DFT results

gas-phase dissociative ionization e⁻ + RhCp(CO)(NCMe) → RhCp(NCMe)⁺ + CO + 2 e⁻, NCMe: acetonitrile | ωB97M-V//ωB97X-D3(BJ) (remark: not checked against measurements; far from the other functionals) | thermochemical threshold energy at 0 K 7.52 eV
hydrogenated amorphous silicon carbide (SiC:H) with 42% H (modelled as Si40C44H60), reaction Si-H + HF → Si-F + H2 of one molecule with one Si-H bond, at one 1.49 Å bond picked for a low transition state, with the attacked Si bonded to H at 1.49, C at 1.86, C at 1.90 and C at 1.92 Å, and the leaving H to 1 Si | r2SCAN on r2SCAN+rVV10 geometries (remark: not checked against measurements; the glass is a bond-switching model) | energy of the molecule beside the bond before it reacts (relative to the free gas and the empty glass) -0.28 eV
fluorinated bixbyite In2O3(111) surface (10.1 F/nm²), surface O atom (bonded to 3 In; 1.4 Å below the surface's top heavy atom; one of 3 alike) | r2SCAN+rVV10 (remark: one of several forms of this termination) | shortest bond length O-In 2.05 Å | longest bond length O-In 2.17 Å
amorphous Si3N4 with 4.3 NH2 and 4.3 NH per nm² versus amorphous SiO2 with 4.1 OH per nm², initial uptake of bis(cyclopentadienyl)dihydridomolybdenum with no inhibitor, precursor at 10 Pa | transition-state theory on optB88-vdW//r2SCAN+rVV10 (no better than guessing on published processes) (remark: r2SCAN+rVV10 missed its lab check on sticking probabilities; first steps on ideal surfaces, not a film's selectivity; one patch of a glass that a learned potential made; the slab has a lower form; this approach missed its lab check on selectivity; uptake on SiO2 may be too high) | log10 of the uptake rate on Si3N4 over that on SiO2 (350 °C) -11.0
relaxed Si0.5Ge0.5(001) capped with SiO2, O atom (bonded to 2 Si at 1.62 to 1.68 Å with an angle of 117°; 3.1 Å from the defect's centre; 0.4 Å into the amorphous SiO2 from the interface) at a Ge dangling bond (backed by two Si and one Ge) (charge 0; spin moment 1 μB; 1.4 Å into the Si0.5Ge0.5 from the interface) in a stack | PBEsol ΔSCF on HSE06 geometries (remark: atoms' shifts narrowly missed their lab check; one small model of the interface; the alloy is an ordered stand-in) | initial-state part of the O 1s shift (relative to the mean line inside the amorphous SiO2 without the defect) -0.14 eV | final-state (screening) part of the O 1s shift (relative to the mean line inside the amorphous SiO2 without the defect) -1.22 eV
elementary step acac* + N2H4* -> Hacac* + NH2NH* on the Ru(0001) surface, Hacac: acetylacetone (enol), acac: acetylacetonate | harmonic transition-state theory on optB88-vdW//rev-vdW-DF2 (remark: the same calculation in rev-vdW-DF2 missed its lab check on barriers; close to its periodic image, so may depend on the cell's size) | log10 of the backward rate constant in s⁻¹ (300 °C, per site at unit coverages) 11.1
atomic fluorine on the aluminum-terminated (111) facet of NiAl in the CsCl structure (one adatom per cell), 128 Å² surface supercell | LAK + Boltzmann transport (remark: the same calculation in r2SCAN missed its lab check on pure metals) | diffuseness 1 - p of electron scattering (share of drift momentum lost, 0 if specular) 0.748 | added resistivity times thickness per surface of a thick film 11.87 μΩ cm nm | diffuse-scattering cross-section per defect -3.9 Å² | rise in resistivity times thickness over the clean surface's, scaled to one defect per nm² -0.62 μΩ cm nm
F-atom loss on electron ionization of gaseous SnF4(OH2) (products: SnF3(OH2)⁺ + F + 2 e⁻) | r2SCAN-D4//ωB97X-D3(BJ) (remark: not checked against measurements) | thermochemical threshold energy at 0 K 13.02 eV